DFT results

bare bixbyite Y2O3(111) surface, ligand transfer O* + SiF4 → O-SiF3* + F*, which hands F to a top Y atom (originally bonded to 5 O), 1.94 nm² supercell
functional: r²SCAN+rVV10
F-Y distance at the transition state (a bond that the reaction forms): 3.27 Å
Si-O distance at the transition state (a bond that the reaction forms): 1.62 Å
Si-F distance at the transition state (a bond that the reaction breaks): 2.11 Å
lower bound on the transition state's imaginary frequency: 133 cm-1